{"compound": "Tl2TcBr2F4", "space_group": "C2/m, monoclinic", "method": "r²SCAN+rVV10", "effective mass mn* for electrons 3° away from [10−1] [mₑ]": 2.1, "electron effective mass in a direction tilted 26 degrees from the perpendicular to the ab plane [mₑ]": 6.4, "electron effective mass along [010] [mₑ]": 6.8}
{"compound": "PuICl2", "space_group": "Cmcm", "method": "r²SCAN+rVV10", "conduction-band effective mass along a [mₑ]": 4.2, "electron effective mass along [010] [mₑ]": 7.8, "conduction-band effective mass along c [mₑ]": 25}
{"compound": "Na3HBrCl", "space_group": "P21/m, monoclinic", "method": "r²SCAN+rVV10", "electron effective mass along [010] [mₑ]": 0.72, "effective mass mn* for electrons 12° away from [101] [mₑ]": 0.80, "effective mass mn* for electrons 17° away from [10−1] [mₑ]": 1.7}
{"compound": "RbCuIrBr6", "space_group": "C2, monoclinic", "method": "r²SCAN+rVV10", "CB effective mass me* at 5° from the a* direction [mₑ]": 5.8, "electron effective mass at 5° from the c axis [mₑ]": 12, "electron effective mass along [010] [mₑ]": 18}
{"compound": "C2H8Br3CdN", "space_group": "P21/c, monoclinic", "method": "r²SCAN+rVV10", "electron effective mass along [010] [mₑ]": 0.55, "effective mass mn* for electrons 14° away from [10−1] [mₑ]": 0.73, "electron effective mass in a direction tilted 21 degrees from the perpendicular to the ab plane [mₑ]": 1.1}
{"compound": "MgTiTeO6", "space_group": "P-31c, trigonal", "method": "r2SCAN meta-GGA", "me* in the ab plane [mₑ]": 0.88, "conduction-band effective mass along c [mₑ]": 4.0}
{"compound": "Li2Nb2SeS3", "space_group": "P3m1", "method": "r2SCAN meta-GGA", "me* in the ab plane [mₑ]": 0.72, "conduction-band effective mass along c [mₑ]": 0.50}
{"compound": "green phase BaGd2CuO5", "method": "r2SCAN meta-GGA", "electron effective mass along [010] [mₑ]": 6.0, "conduction-band effective mass along a [mₑ]": 14}